DFT results

Calculations on tetragonal SrCrO3 [P4/mmm] with r2SCAN yield a Curie–Weiss θ of -24 K and a smallest spin wave velocity of 16 km s⁻¹.
With r²SCAN+U, we obtain for Eu2Pd2In [C2/c] a Curie–Weiss θ of 32 K.